Computed values

We ran r2SCAN+rVV10 on InSTe in No. 14 and found that its heat of formation is -0.49 eV atom⁻¹.

We ran r2SCAN+rVV10 on BaAg2GeS4 in I222 and found that its heat of formation is -0.94 eV atom⁻¹.

When AlGe3Ni4 in No. 8 is calculated with r2SCAN, the heat of formation is -0.32 eV atom⁻¹.

We ran r2SCAN+rVV10 on Ba3Cd2P4 in C2/m and found that its heat of formation is -1.00 eV atom⁻¹.

We ran HSE06 on ZnAlPSe in R3m and found that its heat of formation is -0.79 eV atom⁻¹.

When Ba2Ag2ThSe5 in C2/m is calculated with r2SCAN+rVV10, the heat of formation is -1.65 eV atom⁻¹.

When AsBr2K5S4 in No. 38 is calculated with r2SCAN+rVV10, the heat of formation is -1.30 eV atom⁻¹.

We ran r2SCAN on thiospinel Cr2MgS4 and found that its heat of formation is -1.25 eV atom⁻¹.

We ran r2SCAN on pseudowollastonite-type BaGeO3 in C2/c and found that its heat of formation is -2.50 eV atom⁻¹.

We ran r2SCAN on B2CoFe4P in No. 140 and found that its heat of formation is -0.26 eV atom⁻¹.

When I4La5Zn in No. 87 is calculated with r2SCAN+rVV10, the heat of formation is -1.04 eV atom⁻¹.

When Au2GeHgSeTe3 in No. 8 is calculated with r2SCAN+rVV10, the heat of formation is -0.04 eV atom⁻¹.